Computed values

When titanium dichloride [P-3m1, No. 164] (under 0.5 GPa) is calculated with optB88-vdW, the N(E) within ~0.2 eV of EF is 0.678 states/eV per atom, the spin polarization near the Fermi level is 12.96 % and the largest single-site spin moment (m_max) is 0.140 μB.

When PdPt3Si4 [Pm, No. 6] (+2% uniaxial strain parallel to [100]) is calculated with DFT (PBE), the N(E) within ~0.2 eV of EF is 0.256 states/eV per atom, the strain energy is 3.408 meV per atom and the axial stress under uniaxial loading (tensile positive) is 3.553 GPa.

When PbMgPt4 [P-6m2, No. 187] (under 10 GPa) is calculated with DFT-LDA, the N(E) within ~0.2 eV of EF is 0.349 states/eV per atom.

When 1T-chromium diselenide (under biaxial strain of +3% in the (0001) plane, other dimensions fixed) is calculated with vdW-DF-cx, the N(E) within ~0.2 eV of EF is 0.609 states/eV per atom, the mean Fermi velocity ⟨vF⟩ is 3.722 10⁵ m/s, the spin polarization near the Fermi level is 64.29 % and the largest single-site spin moment (m_max) is 2.565 μB.

We ran vdW-DF on bcc sodium and found that its N(E) within ~0.2 eV of EF is 0.430 states/eV per atom, its mean Fermi velocity ⟨vF⟩ is 11.59 10⁵ m/s, its polycrystalline shear modulus in the Voigt-Reuss-Hill approximation is 4.11 GPa, its VRH Young's modulus is 10.72 GPa, its C11 is 11.83 GPa and its C12 is 7.75 GPa. In experiments on it, the shear modulus is 2.52 GPa (bcc), the Young's modulus is 6.8 GPa (bcc, 298 K), the C11 is 7.39 GPa (single crystal, 299 K, low reliability) and the C12 is 6.3 GPa (single crystal, 298 K).

When bcc tantalum is calculated with DFT (PBEsol), the N(E) within ~0.2 eV of EF is 1.288 states/eV per atom and the mean Fermi velocity ⟨vF⟩ is 6.183 10⁵ m/s.

When MoW2Ge3Si3 [I4mm, No. 107] (-2% biaxial strain parallel to (001)) is calculated with revTPSS, the N(E) within ~0.2 eV of EF is 0.193 states/eV per atom, the strain energy is 17.95 meV per atom and the mean in-plane normal stress in the tension-positive convention is -10.38 GPa.

We ran r2SCAN meta-GGA on Ti3ZrSi3Ge [Pm, No. 6] (-1.2% biaxial strain parallel to (001)) and found that its N(E) within ~0.2 eV of EF is 0.278 states/eV per atom, its strain energy is 4.176 meV per atom and its mean in-plane normal stress in the tension-positive convention is -3.433 GPa.

We ran SCAN on B2 IrAl [Pm-3m, No. 221] (remark: doubtful: the average over energy may be far from the value at the Fermi level itself, and can even change the other way) and found that its N(E) within ~0.2 eV of EF is 0.237 states/eV per atom.

We ran DFT (PBE) on V2Sc2GeSi [P4mm, No. 99] (uniaxially strained by +2% along [100], zero transverse strain) and found that its N(E) within ~0.2 eV of EF is 0.912 states/eV per atom, its spin polarization near the Fermi level is 8.12 %, its largest single-site spin moment (m_max) is 0.162 μB, its strain energy is 2.926 meV per atom and its axial stress under uniaxial loading (tensile positive) is 2.640 GPa.

When PbSi4C3Ge2 [I-4m2, No. 119] is calculated with DFT (PBEsol), the N(E) within ~0.2 eV of EF is 0.121 states/eV per atom.

When CsCl-type AgCd is calculated with LAK, the N(E) within ~0.2 eV of EF is 0.266 states/eV per atom.